Relaxed structures from a DFT study of C on As's site at the As core of the 30° Shockley partial in AlAs (F-43m)

They can include metastable forms and reference structures, such as a clean host or a free molecule. Learned potentials proposed many of the starting structures, and made any amorphous part.

The defect in the dipole's cell (Al288As287C, charge +1), relaxed in r2SCAN:
576
Lattice="21.4726 -19.6914 0.9582 20.3661 19.6914 -0.876 0 0 16.0645" pbc="T T T"
As 12.513 9.41 -0.374
Al 14.849 10.22 -0.255
Al 28.803 10.313 -0.311
As 17.205 6.122 -0.202
As 24.194 6.147 -0.168
Al 19.529 6.942 -0.169
Al 26.501 6.987 -0.226
As 19.51 9.403 -0.188
As 26.495 9.443 -0.232
Al 21.832 10.222 -0.182
As 14.877 12.691 -0.236
As 21.837 12.68 -0.152
Al 17.214 13.504 -0.161
Al 24.155 13.497 -0.18
As 21.943 2.859 -0.082
Al 17.257 3.659 -0.132
Al 24.247 3.69 -0.108
As 17.281 15.97 -0.077
As 24.192 15.953 -0.107
Al 19.624 16.802 -0.053
Al 15.172 0.349 0.044
Al 22.065 0.402 0.047
As 12.946 -0.586 0.13
As 19.758 -0.416 0.058
Al 19.88 -2.872 0.172
Al 26.908 -2.873 0.237
Al 12.596 -3.11 0.32
As 29.34 -6.961 0.389
As 31.689 -3.612 0.376
Al 31.668 -6.112 0.479
Al 10.746 -5.841 0.467
C 10.747 -3.863 0.457
As 8.484 -6.936 0.592
Al 6.145 -2.937 0.706
Al 34.054 -2.899 0.777
As 6.156 -0.455 0.849
Al 3.927 0.432 0.95
As 34.324 -0.425 1.1
As 41.273 -0.423 1.057
Al 38.982 0.42 1.113
As 4.244 2.877 1.198
Al 6.613 3.658 1.268
Al 34.605 3.799 1.428
As 6.658 6.126 1.373
Al 32.256 0.676 1.519
As 34.59 6.233 1.491
As 32.279 3.051 1.641
Al 9.002 6.918 1.556
Al 11.346 10.246 1.613
As 9.621 -0.693 1.745
As 11.438 2.799 1.665
As 13.704 6.126 1.711
Al 29.952 7.031 1.661
As 29.942 9.469 1.678
Al 13.754 3.661 1.786
Al 27.692 3.718 1.826
As 20.703 6.132 1.846
As 27.661 6.167 1.778
Al 16.033 6.945 1.792
Al 23.018 6.955 1.836
As 16.021 9.409 1.765
As 22.997 9.409 1.821
Al 18.35 10.224 1.818
Al 25.312 10.232 1.779
As 18.368 12.687 1.848
As 25.312 12.682 1.809
As 18.448 2.854 1.897
As 25.411 2.863 1.907
Al 20.762 3.675 1.911
Al 20.696 13.506 1.866
As 20.754 15.967 1.947
Al 23.083 16.796 1.925
Al 11.781 0.374 2.033
Al 25.565 0.41 2.035
Al 9.781 -3.175 2.068
As 16.287 -0.423 2.103
As 23.265 -0.421 2.059
As 30.194 -0.407 2.051
Al 18.587 0.4 2.059
As 18.767 -16.81 2.19
Al 21.091 -15.982 2.157
As 21.147 -13.523 2.24
As 21.072 -3.689 2.186
Al 16.358 -2.88 2.183
Al 23.388 -2.877 2.194
Al 16.543 -12.666 2.293
Al 23.475 -12.708 2.251
As 16.531 -10.219 2.325
As 23.494 -10.245 2.283
Al 18.847 -9.41 2.282
Al 25.823 -9.436 2.328
As 18.819 -6.957 2.267
As 25.817 -6.969 2.303
Al 21.134 -6.146 2.252
As 14.048 -3.705 2.256
As 28.114 -3.682 2.286
Al 30.45 -2.874 2.338
Al 11.872 -9.366 2.43
As 11.835 -6.916 2.425
Al 28.146 -6.155 2.374
Al 14.153 -6.149 2.357
As 30.495 -10.289 2.472
As 32.837 -6.957 2.52
Al 7.256 -6.186 2.584
As 7.385 -3.75 2.619
Al 35.182 -6.175 2.72
Al 7.535 0.359 2.725
As 35.233 -3.698 2.799
Al 37.594 -2.891 2.892
As 2.845 -0.429 2.965
Al 0.56 0.418 3.02
As 37.765 -0.421 3.091
Al 35.501 0.474 3.146
As 7.831 2.788 3.258
As 35.674 2.916 3.424
Al 33.433 7.038 3.519
Al 10.192 3.573 3.605
As 10.183 6.062 3.593
As 12.513 9.408 3.644
Al 31.084 3.809 3.674
As 31.116 6.236 3.659
Al 12.511 6.926 3.696
Al 28.778 10.267 3.696
As 14.94 2.85 3.836
As 28.842 2.899 3.848
As 17.21 6.13 3.815
As 24.186 6.14 3.845
Al 19.534 6.948 3.848
Al 26.489 6.975 3.79
As 19.518 9.409 3.827
As 26.471 9.424 3.781
Al 14.847 10.226 3.761
Al 21.84 10.229 3.833
As 14.87 12.7 3.782
Al 24.179 13.513 3.829
As 21.939 2.855 3.928
Al 17.268 3.67 3.888
Al 24.238 3.686 3.906
As 21.857 12.69 3.862
Al 17.208 13.507 3.855
As 17.264 15.973 3.94
As 24.267 15.975 3.889
Al 22.081 0.401 4.047
Al 28.992 0.463 4.031
Al 19.604 16.8 3.963
As 19.785 -0.423 4.059
As 26.725 -0.424 4.074
Al 15.068 0.398 4.082
As 22.228 -16.812 4.16
Al 17.636 -15.966 4.214
Al 24.566 -15.991 4.172
As 17.565 -3.693 4.192
As 24.577 -3.695 4.223
Al 19.879 -2.879 4.175
As 12.742 -0.444 4.186
As 17.672 -13.51 4.291
As 24.629 -13.529 4.263
Al 19.994 -12.694 4.256
Al 26.966 -12.725 4.328
As 26.994 -10.255 4.349
As 20.002 -10.236 4.288
Al 15.368 -9.415 4.344
Al 22.325 -9.424 4.287
As 15.344 -6.97 4.338
As 22.306 -6.964 4.269
Al 24.63 -6.158 4.297
Al 17.648 -6.146 4.274
Al 12.945 -2.909 4.295
Al 26.899 -2.882 4.264
As 13.048 -10.213 4.409
As 29.337 -6.962 4.409
As 10.631 -3.656 4.399
As 31.688 -3.622 4.415
Al 29.328 -9.445 4.457
Al 10.705 -6.128 4.469
Al 31.668 -6.123 4.503
As 8.402 -6.983 4.593
Al 6.251 -2.919 4.667
Al 34.051 -2.89 4.808
As 6.446 -0.447 4.808
Al 4.11 0.4 4.931
As 34.298 -0.413 5.129
As 41.199 -0.424 5.073
Al 38.911 0.425 5.134
As 4.275 2.86 5.204
Al 6.629 3.655 5.26
As 6.667 6.125 5.375
Al 34.593 3.8 5.471
As 34.581 6.236 5.518
Al 9.007 6.92 5.565
Al 11.347 10.248 5.63
Al 32.244 0.677 5.671
As 11.4 2.781 5.707
As 32.266 3.056 5.679
As 13.696 6.116 5.732
Al 29.942 7.025 5.684
As 29.937 9.46 5.687
Al 13.74 3.647 5.814
As 27.65 6.164 5.794
Al 16.029 6.941 5.808
As 16.02 9.407 5.777
As 22.993 9.405 5.839
Al 18.351 10.224 5.831
Al 25.306 10.221 5.8
As 25.302 12.672 5.83
As 18.46 2.859 5.912
As 25.394 2.859 5.922
Al 20.772 3.676 5.928
Al 27.674 3.717 5.861
As 20.707 6.132 5.863
Al 23.02 6.951 5.855
As 18.372 12.688 5.858
Al 20.701 13.508 5.875
As 20.769 15.971 5.945
Al 23.101 16.803 5.914
Al 18.615 0.405 6.046
As 16.323 -0.424 6.059
As 23.231 -0.428 6.076
As 30.167 -0.417 6.077
Al 25.521 0.406 6.056
As 18.748 -16.81 6.211
Al 21.077 -15.981 6.175
As 21.058 -3.693 6.2
Al 16.427 -2.88 6.21
Al 23.375 -2.883 6.21
As 21.139 -13.522 6.257
Al 16.537 -12.67 6.317
Al 23.466 -12.704 6.268
As 16.525 -10.223 6.347
As 23.489 -10.243 6.299
Al 18.842 -9.412 6.3
Al 25.819 -9.437 6.347
As 18.814 -6.957 6.287
As 25.812 -6.971 6.321
Al 14.181 -6.167 6.35
Al 21.13 -6.149 6.271
As 14.134 -3.715 6.289
As 28.104 -3.686 6.31
Al 11.664 0.377 6.267
Al 11.892 -9.436 6.44
As 11.878 -6.999 6.436
Al 28.141 -6.159 6.396
Al 30.439 -2.88 6.376
As 30.497 -10.289 6.487
As 32.838 -6.957 6.542
Al 7.249 -6.22 6.627
Al 9.558 -3.025 6.575
Al 35.178 -6.16 6.742
As 7.25 -3.776 6.705
As 35.223 -3.682 6.833
Al 37.586 -2.884 6.915
As 2.871 -0.419 6.904
Al 7.382 0.424 6.949
Al 0.574 0.417 6.981
As 37.729 -0.415 7.125
As 9.551 -0.623 7.248
Al 35.446 0.464 7.244
As 7.787 2.848 7.298
As 35.658 2.913 7.461
Al 10.172 3.597 7.639
As 10.176 6.079 7.612
Al 33.424 7.035 7.558
Al 31.074 3.814 7.722
As 31.103 6.244 7.677
Al 12.509 6.933 7.715
As 12.515 9.413 7.661
Al 28.771 10.241 7.715
As 14.966 2.855 7.85
As 17.217 6.14 7.83
Al 26.488 6.962 7.816
As 19.515 9.41 7.844
As 26.465 9.411 7.801
Al 14.851 10.228 7.774
As 14.879 12.699 7.791
As 28.83 2.893 7.86
Al 17.282 3.683 7.901
Al 24.241 3.679 7.934
As 24.183 6.133 7.865
Al 19.539 6.952 7.864
Al 21.836 10.226 7.851
As 21.842 12.684 7.879
Al 17.217 13.51 7.867
Al 24.161 13.499 7.85
As 17.288 15.975 7.946
As 24.191 15.957 7.921
Al 28.943 0.45 8.038
As 21.939 2.853 7.951
Al 19.633 16.804 7.973
As 19.758 -0.418 8.088
As 26.679 -0.426 8.074
Al 15.237 0.41 8.078
Al 22.063 0.398 8.076
As 22.233 -16.815 8.164
Al 17.617 -15.971 8.239
Al 24.571 -15.993 8.173
As 17.582 -3.688 8.237
As 24.562 -3.7 8.24
Al 19.89 -2.874 8.204
As 12.995 -0.465 8.162
As 17.666 -13.515 8.312
As 24.631 -13.531 8.268
Al 19.987 -12.697 8.275
Al 26.97 -12.733 8.337
As 19.998 -10.239 8.305
Al 22.32 -9.427 8.305
As 22.302 -6.968 8.287
Al 24.624 -6.161 8.314
Al 17.646 -6.144 8.297
Al 13.013 -2.929 8.319
Al 26.882 -2.88 8.283
As 26.995 -10.262 8.363
Al 15.362 -9.411 8.368
As 15.336 -6.961 8.362
As 29.337 -6.966 8.426
As 31.691 -3.619 8.437
As 13.044 -10.212 8.455
Al 29.329 -9.448 8.473
Al 10.748 -6.298 8.494
Al 31.666 -6.113 8.521
As 10.771 -3.888 8.494
As 8.406 -7.015 8.619
Al 6.129 -2.906 8.73
Al 34.047 -2.824 8.842
As 6.16 -0.434 8.873
Al 3.922 0.435 8.976
As 41.264 -0.42 9.071
Al 38.965 0.418 9.126
As 34.179 -0.362 9.193
As 4.242 2.88 9.229
Al 6.605 3.674 9.3
As 6.657 6.138 9.405
Al 34.538 3.786 9.505
As 34.577 6.229 9.548
Al 9.003 6.921 9.59
Al 11.347 10.25 9.648
As 11.442 2.81 9.701
As 32.233 3.035 9.679
As 13.707 6.133 9.745
Al 29.942 7.034 9.706
As 29.936 9.469 9.712
As 9.604 -0.631 9.786
Al 13.762 3.671 9.823
As 27.657 6.154 9.817
Al 16.037 6.95 9.824
As 16.024 9.414 9.794
Al 18.353 10.228 9.85
Al 25.308 10.226 9.819
As 25.306 12.678 9.844
As 18.455 2.859 9.933
As 25.41 2.858 9.948
Al 20.769 3.676 9.949
Al 27.701 3.701 9.896
As 20.706 6.133 9.881
Al 23.02 6.951 9.874
As 22.994 9.407 9.856
As 18.372 12.691 9.877
Al 20.699 13.509 9.898
As 30.073 -0.433 10.014
As 20.765 15.971 9.978
Al 23.097 16.798 9.968
As 16.304 -0.417 10.143
As 23.24 -0.427 10.096
Al 11.79 0.392 10.096
Al 18.604 0.405 10.098
Al 25.535 0.404 10.083
As 18.758 -16.814 10.22
Al 21.082 -15.985 10.186
As 21.059 -3.693 10.229
Al 23.376 -2.882 10.233
As 21.143 -13.526 10.27
Al 16.528 -12.671 10.336
Al 23.471 -12.712 10.283
As 23.488 -10.25 10.314
Al 18.841 -9.413 10.319
As 18.815 -6.959 10.306
As 25.806 -6.979 10.336
Al 21.13 -6.149 10.289
As 28.087 -3.7 10.322
Al 16.427 -2.875 10.252
Al 32.202 0.682 10.334
As 16.525 -10.223 10.366
Al 25.817 -9.443 10.361
Al 14.178 -6.159 10.385
Al 28.132 -6.163 10.409
As 14.132 -3.704 10.352
Al 30.405 -2.848 10.365
As 30.497 -10.288 10.506
Al 11.891 -9.426 10.5
As 11.876 -6.988 10.531
Al 9.586 -3.026 10.471
As 32.842 -6.956 10.555
Al 7.254 -6.209 10.648
Al 35.185 -6.165 10.748
As 7.27 -3.761 10.694
As 35.247 -3.696 10.823
Al 7.511 0.4 10.766
Al 37.606 -2.886 10.919
As 2.848 -0.426 10.993
Al 0.56 0.417 11.039
As 37.81 -0.426 11.113
Al 35.518 0.396 11.187
As 7.823 2.814 11.293
As 35.667 2.871 11.454
Al 10.193 3.575 11.646
As 10.182 6.064 11.627
Al 33.424 7.049 11.578
Al 31.135 3.85 11.723
As 31.103 6.276 11.703
Al 12.511 6.926 11.732
As 12.515 9.407 11.677
Al 28.778 10.27 11.737
As 17.21 6.13 11.848
Al 26.495 6.973 11.828
As 26.473 9.423 11.818
Al 14.849 10.224 11.791
As 14.874 12.694 11.807
As 14.939 2.848 11.87
As 28.889 2.87 11.883
Al 17.267 3.669 11.922
Al 24.245 3.683 11.948
As 24.189 6.138 11.882
Al 19.534 6.949 11.882
As 19.517 9.41 11.861
Al 21.84 10.231 11.869
As 21.856 12.693 11.896
Al 17.21 13.505 11.886
Al 24.179 13.515 11.872
As 21.943 2.855 11.969
As 17.272 15.969 11.968
As 24.267 15.977 11.951
Al 19.61 16.8 11.994
As 19.789 -0.422 12.105
As 26.696 -0.423 12.115
Al 15.068 0.395 12.117
Al 22.085 0.401 12.096
Al 28.989 0.398 12.058
As 22.227 -16.813 12.186
Al 17.61 -15.979 12.243
Al 24.563 -15.989 12.204
Al 19.882 -2.878 12.232
As 12.74 -0.446 12.231
As 17.67 -13.519 12.323
As 24.63 -13.528 12.294
Al 19.989 -12.699 12.287
As 20 -10.24 12.321
Al 22.322 -9.428 12.32
As 22.302 -6.968 12.304
Al 24.625 -6.161 12.331
Al 17.65 -6.144 12.317
As 17.569 -3.691 12.277
As 24.567 -3.701 12.259
Al 26.885 -2.876 12.297
Al 26.966 -12.722 12.364
As 26.996 -10.252 12.382
Al 15.367 -9.407 12.386
As 15.346 -6.962 12.382
As 29.344 -6.956 12.438
As 31.706 -3.594 12.426
Al 12.942 -2.911 12.361
As 13.051 -10.202 12.497
Al 29.331 -9.439 12.489
Al 10.704 -6.121 12.537
Al 31.672 -6.093 12.527
As 8.402 -6.98 12.648
As 10.632 -3.648 12.616
Al 6.249 -2.912 12.78
Al 34.089 -2.861 12.834
As 6.442 -0.441 12.846
Al 32.289 0.681 12.934
Al 4.104 0.402 12.969
As 41.228 -0.426 13.102
As 34.43 -0.441 13.229
Al 38.946 0.42 13.152
As 4.271 2.862 13.238
Al 6.626 3.654 13.306
As 6.667 6.124 13.412
Al 34.576 3.79 13.483
As 34.596 6.229 13.552
Al 9.006 6.92 13.599
As 11.393 2.763 13.741
As 32.293 3.012 13.693
Al 29.945 7.05 13.723
As 29.939 9.485 13.734
Al 11.346 10.252 13.66
Al 13.728 3.633 13.85
As 13.692 6.106 13.766
As 27.662 6.162 13.83
Al 16.024 6.935 13.841
As 16.018 9.402 13.811
Al 25.31 10.227 13.837
As 18.453 2.853 13.946
Al 27.708 3.706 13.869
As 20.705 6.131 13.896
Al 23.02 6.952 13.888
As 22.996 9.406 13.873
Al 18.347 10.221 13.865
As 18.369 12.685 13.892
As 25.304 12.675 13.867
Al 20.697 13.507 13.91
As 25.417 2.863 13.961
Al 20.766 3.674 13.962
As 20.759 15.97 13.985
Al 23.09 16.802 13.963
As 16.308 -0.433 14.096
As 23.247 -0.423 14.126
As 30.304 -0.355 14.061
Al 18.602 0.398 14.085
Al 25.543 0.409 14.104
As 18.755 -16.811 14.232
Al 21.079 -15.981 14.203
As 21.068 -3.691 14.246
Al 23.383 -2.879 14.248
As 21.144 -13.522 14.287
Al 16.541 -12.665 14.346
Al 23.47 -12.702 14.3
As 23.493 -10.241 14.33
Al 18.847 -9.41 14.335
As 18.817 -6.957 14.326
Al 21.132 -6.148 14.307
As 28.123 -3.673 14.328
Al 16.358 -2.888 14.277
Al 11.647 0.354 14.328
As 16.532 -10.217 14.383
Al 25.823 -9.433 14.379
As 25.82 -6.966 14.351
Al 14.156 -6.142 14.379
Al 28.148 -6.145 14.42
As 14.046 -3.7 14.401
Al 30.446 -2.805 14.36
As 30.497 -10.288 14.518
Al 11.873 -9.36 14.508
As 11.842 -6.912 14.545
As 32.839 -6.953 14.565
Al 7.249 -6.204 14.695
Al 35.186 -6.179 14.77
As 7.335 -3.768 14.778
As 35.246 -3.712 14.849
Al 37.602 -2.889 14.945
As 2.871 -0.42 14.945
Al 9.733 -3.167 14.971
Al 0.577 0.418 15.021
Al 7.397 0.387 14.994
As 37.818 -0.428 15.166
Al 35.557 0.458 15.208
As 9.556 -0.682 15.294
As 7.792 2.823 15.331
As 35.689 2.907 15.464
As 10.174 6.074 15.644
Al 33.43 7.051 15.569
Al 10.17 3.589 15.67
Al 31.114 3.806 15.68
As 31.119 6.239 15.706
Al 12.506 6.929 15.745
As 14.94 2.812 15.883
As 28.865 2.899 15.891
Al 29.045 0.455 16.009
As 26.761 -0.415 16.115
As 22.233 -16.813 16.197
Al 24.572 -15.993 16.209
Al 17.638 -15.967 16.262
As 17.68 -13.511 16.338
As 24.633 -13.531 16.302
Al 19.998 -12.693 16.305
As 20.008 -10.236 16.337
Al 22.329 -9.423 16.337
As 22.313 -6.963 16.319
Al 24.635 -6.153 16.344
Al 17.634 -6.144 16.33
As 17.57 -3.689 16.269
As 24.586 -3.691 16.272
Al 26.972 -12.733 16.373
As 26.997 -10.26 16.396
Al 15.363 -9.394 16.396
As 15.323 -6.948 16.393
As 13.045 -10.196 16.485
Al 29.33 -9.445 16.504
